Computed values

Calculations on Ti3SnC (Pm-3m, no. 221) with rSCAN yield a density of states within about 0.2 eV of the Fermi energy of 1.133 states/eV per atom.